Computed values

NbWMo2S8 [P3m1, no. 156], +2% (0001) biaxial strain / DFT-LDA (remark: doubtful) / N(E) within ~0.4 eV of E_F: 0.192 states/eV per atom